- tetragonal MgSi7As2 (space group I-4m2): r2SCAN+rVV10 calculated density 2.89 g/cm3, energy above the convex hull of competing phases 43 meV per atom, E_coh 4.29 eV per atom
- triclinic La2PdIrO6 (space group P-1): DFT-r2SCAN formation energy -2.2 eV per atom